lithium hexafluorozirconate (P-31m), -0.5% (0001) biaxial strain / SCAN (remark: doubtful) / electron effective mass m* 4.50 mₑ